tetragonal IrSnPb in #129, superlattice with 1/1 periodicity by rSCAN => volume per atom 22.9 Å^3/atom